DFT results

With RPBE, we obtain for nickel silicide (NiSi) (Pnma, no. 62) (MnP-type, b < a < c, uniaxial compression along [100], all other stress components relaxed) (remark: not checked against measurements; not well converged with the k-mesh, so an early peak may not be real) an ideal compressive strength σc (first local maximum in true stress) of 38.6 GPa and an engineering compressive strain at the ideal compressive strength of 16.5 %.
Calculations on AlN (P63mc) (wurtzite structure, in compression along [2-1-10], other stresses relaxed) with r²SCAN (remark: not checked against measurements; in r2SCAN an instability sets in before the peak) yield an ideal compressive strength σc (first local maximum in true stress) of 262.6 GPa, an engineering compressive strain at the ideal compressive strength of 29 % and an ideal strength normalized by Young's modulus of 0.749.
With RPBE, we obtain for Al (Fm-3m, no. 225) (under uniaxial compression along [100], all other stress components relaxed) (remark: not checked against measurements) an ideal compressive strength σc (first local maximum in true stress) of 7.86 GPa and an engineering compressive strain at the ideal compressive strength of 11.3 %.
With PBEsol, we obtain for NiAl intermetallic (Pm-3m, no. 221) (under uniaxial compression along [110], all other stress components relaxed) (remark: not checked against measurements) an ideal compressive strength σc (first local maximum in true stress) of 16.4 GPa and an engineering compressive strain at the ideal compressive strength of 12.8 %.
Calculations on lithium tantalum oxide (LiTaO₃) (R3c, no. 161) (structure type LiNbO₃, compressive load ∥ [10-10], other σij = 0) with r²SCAN (remark: not checked against measurements; in r2SCAN an instability sets in before the peak) yield an ideal compressive strength σc (first local maximum in true stress) of 55.3 GPa, an engineering compressive strain at the ideal compressive strength of 21 % and an ideal strength normalized by Young's modulus of 0.257.
With r²SCAN, we obtain for lithium niobium oxide (LiNbO₃) (R3c, no. 161) (structure type LiNbO₃, compressive load ∥ [10-10], other σij = 0) (remark: not checked against measurements; in r2SCAN an instability sets in before the peak; the crystal gives way abruptly) an ideal compressive strength σc (first local maximum in true stress) of 51.5 GPa and an engineering compressive strain at the ideal compressive strength of 22 %.